DFT results

## Al1 P1 Si1 [P3m1, No. 156]
r²SCAN results
effective longitudinal optical phonon frequency: 58 meV

## W3MoSe6S2 [P3m1]
r²SCAN+rVV10 and r²SCAN results
effective longitudinal optical phonon frequency: 35 meV

## aluminum antimonate [I41md, No. 109]
r²SCAN results
effective longitudinal optical phonon frequency: 87 meV

## Al1 La3 Se6 [Cmc21, No. 36]
r²SCAN+rVV10 and r²SCAN results
effective longitudinal optical phonon frequency: 26 meV

## Ge1 N3 P1 [P21, No. 4]
r²SCAN results
effective longitudinal optical phonon frequency: 93 meV

## indium tantalate [I41md, No. 109]
r²SCAN results
effective longitudinal optical phonon frequency: 73 meV

## Mg1 O6 Pt3 [Cmmm, No. 65]
r²SCAN results
effective longitudinal optical phonon frequency: 41 meV

## Si(SeO3)2 [P21/c]
r²SCAN results
effective longitudinal optical phonon frequency: 84 meV

## Lu1 O19 Ta7 [P-6c2, No. 188]
r²SCAN results
effective longitudinal optical phonon frequency: 80 meV

## magnesium indium telluride [P-42m, No. 111]
r²SCAN+rVV10 and r²SCAN results
effective longitudinal optical phonon frequency: 21 meV

## H1 K2 S4 Sb1 Zn1 [P-1, No. 2]
r²SCAN results
effective longitudinal optical phonon frequency: 27 meV

## magnesium indium oxide [Imma, No. 74]
r²SCAN results
effective longitudinal optical phonon frequency: 68 meV

## YS2 [C2/m]
r²SCAN results
effective longitudinal optical phonon frequency: 38 meV

## Mg2TeS [P3m1]
r²SCAN+rVV10 and r²SCAN results
effective longitudinal optical phonon frequency: 43 meV

## AgTaF6 [P-31c]
r²SCAN results
effective longitudinal optical phonon frequency: 35 meV

## Ca1 In2 P2 [R-3m, No. 166]
r²SCAN+rVV10 and r²SCAN results
effective longitudinal optical phonon frequency: 40 meV

## anorpiment (As2S3) [P-1]
r²SCAN+rVV10 and r²SCAN results
effective longitudinal optical phonon frequency: 34 meV

## CuAu-ordered GaAlN2 [P-4m2, No. 115]
r²SCAN results
effective longitudinal optical phonon frequency: 100 meV

## Ba6 Pd1 Se5 [C2/m, No. 12]
r²SCAN+rVV10 and r²SCAN results
effective longitudinal optical phonon frequency: 20 meV

## TlErTe2 [R-3m]
r²SCAN+rVV10 and r²SCAN results
effective longitudinal optical phonon frequency: 16 meV

## Cs1 Na1 Te1 [P4/nmm, No. 129]
r²SCAN+rVV10 and r²SCAN results
effective longitudinal optical phonon frequency: 15 meV

## PrCuSe2 [P21/c]
r²SCAN results
effective longitudinal optical phonon frequency: 22 meV

## Ge1 S3 Tl2 [P-1, No. 2]
r²SCAN+rVV10 and r²SCAN results
effective longitudinal optical phonon frequency: 18 meV

## Bi4 Se3 Te3 [R3m, No. 160]
r²SCAN+rVV10 and r²SCAN results
effective longitudinal optical phonon frequency: 17 meV

## cation-ordered orthorhombic zinc titanium nitride
r²SCAN results
effective longitudinal optical phonon frequency: 87 meV

## MgTeO3 [Pnma]
r²SCAN results
effective longitudinal optical phonon frequency: 64 meV

## Ag2 Mg1 S1 Se3 Si1 [Cm, No. 8]
r²SCAN results
effective longitudinal optical phonon frequency: 33 meV

## Al2 Ge1 Se1 [I-42d, No. 122]
r²SCAN results
effective longitudinal optical phonon frequency: 39 meV

## O4 Pr4 Se3 [Amm2, No. 38]
r²SCAN results
effective longitudinal optical phonon frequency: 34 meV

## r-boron monosulfide [R-3m, No. 166]
r²SCAN+rVV10 and r²SCAN results
effective longitudinal optical phonon frequency: 84 meV

## YSbSe3 [P21/m]
r²SCAN+rVV10 and r²SCAN results
effective longitudinal optical phonon frequency: 24 meV

## Bi1 In1 O6 Sr2 [P21/c, No. 14]
r²SCAN results
effective longitudinal optical phonon frequency: 52 meV